DFT results

Q: What does GGA-PBEsol give for SrCaFe2O6 [P4/mmm, tetragonal]?
A: The density of states within about 0.2 eV of the Fermi level is 0.201 states/eV per atom, the spin polarisation near the Fermi level is -26.08 % and the largest spin moment on one atom is 2.930 μB.

Task: estimate the PBE+D3(BJ) result for PtMoSe3Te [P3m1].
Answer: density of states within about 0.2 eV of the Fermi level 0.556 states/eV per atom

Task: estimate the GGA-PBE result for PdAu [R-3m, rhombohedral] (+1.5% equibiaxial strain in (0001)).
Answer: density of states within about 0.2 eV of the Fermi level 0.647 states/eV per atom and mean Fermi velocity 4.989 10⁵ m/s

Q: What does GGA-PBEsol give for NdInOS [P4/nmm, tetragonal] (at the lattice parameters of NdNaOS)?
A: The density of states within about 0.2 eV of the Fermi level is 1.612 states/eV per atom, the spin polarisation near the Fermi level is 88.07 % and the largest spin moment on one atom is 2.754 μB.